Calculated properties

According to RPBE, an isolated Cu adatom on Al(111) under 1.5% biaxial compressive strain (remark: the same calculation in r2SCAN+rVV10 missed its lab check on metal adatoms) has an adsorption energy from the free atom (negative if bound) of -2.430 eV.
According to RPBE, a single C adatom on Mo(100) (remark: not checked against measurements; probably depends on the cell's size) has an adsorption energy from the free atom (negative if bound) of -8.642 eV.
At the PBEsol level, one W atom adsorbed on Cu(111) containing 25 at.% W in the topmost layer (remark: the same calculation in r2SCAN+rVV10 missed its lab check on metal adatoms; the adatom is metastable, as it's lower once it enters or rearranges the surface; the adatom is partly embedded, or the surface buckles under it; the added element's arrangement is assumed) shows an adsorption energy from the free atom (negative if bound) of -6.317 eV.
According to PBEsol, a single Ag adatom on Zr(0001) (remark: the same calculation in r2SCAN+rVV10 missed its lab check on metal adatoms) has an adsorption energy from the free atom (negative if bound) of -3.251 eV.
At the PBEsol level, Fe_1 on Mg(0001) (remark: the same calculation in r2SCAN+rVV10 missed its lab check on metal adatoms) shows an adsorption energy from the free atom (negative if bound) of -2.505 eV.
At the r2SCAN+rVV10 level, a single adatom of Ir on a one-layer-thick MoSe2 sheet (remark: this method missed its lab check on metal adatoms) shows an adsorption energy from the free atom (negative if bound) of -2.888 eV.
At the r2SCAN+rVV10 level, a single W adatom on Ta(110) with Mn in a quarter of its top layer (remark: this method missed its lab check on metal adatoms; the clean slab's structure differs between functionals; the added element's arrangement is assumed) shows an adsorption energy from the free atom (negative if bound) of -6.695 eV.
At the r2SCAN+rVV10 level, Ta_1 on Os(0001) (remark: this method missed its lab check on metal adatoms) shows an adsorption energy from the free atom (negative if bound) of -8.216 eV.
At the r2SCAN+rVV10 level, Cl adatom (single, isolated) on monolayer h-BN (remark: not checked against measurements) shows an adsorption energy from the free atom (negative if bound) of -0.640 eV.
At the RPBE level, an isolated Ta adatom on Co(0001) under 1.5% biaxial compressive strain (remark: the same calculation in r2SCAN+rVV10 missed its lab check on metal adatoms) shows an adsorption energy from the free atom (negative if bound) of -5.967 eV.
At the HSE06+D3(BJ)//r2SCAN+rVV10 level, a single F adatom on monolayer 1T-PtS2 (remark: not checked against measurements) shows an adsorption energy from the free atom (negative if bound) of -1.546 eV.
At the rev-vdW-DF2 level, a single F adatom on uncoated MgO(100) (remark: not checked against measurements) shows an adsorption energy from the free atom (negative if bound) of -2.331 eV.